## Ti₁₀Sb₇ (#162)
r2SCAN results
partial DOS of Ti 3d states at E_F per eV and Ti atom: 1.05
partial DOS of Sb 5s states at E_F per eV and Sb atom: 0.008
partial DOS of Sb 5p states at E_F per eV and Sb atom: 0.081